Simulation summary

Q: What does r2SCAN+rVV10 give for free-standing wz-GaN(0001) (bulk space group P6_3mc, thickness of 7 cation layers) (2×2 cell, with 3 × (OH⁻ added on the positive face and H⁺ added on the negative face), doped with 1 Al for Ga per 35 Å² cell, dopants in the outermost cation layer at the polarization's positive face) (remark: this method missed its lab check)?
A: The segregation energy from the film's middle (negative if favorable) is -0.512 eV per Al.

Task: estimate the r2SCAN+rVV10 result for a free-standing (001) slab of monoclinic (P21/c) ZrO2 with 6 cation layers (2×1 cell, bare, doped with 2 Al for Zr and 1 O vacancy per 54 Å² cell, dopants in the outermost cation layer) (remark: this method missed its lab check; the doped film is only metastable with the dopants in the middle).
Answer: segregation energy from the film's middle (negative if favorable) -0.936 eV per Al